DFT results

| Formula | Symmetry | System | Functional | Computed bowing constant of the band gap [eV] |
|---|---|---|---|---|
| SnSe0.9Te0.1 | Pnma | random alloy | HSE06 | 0.12 |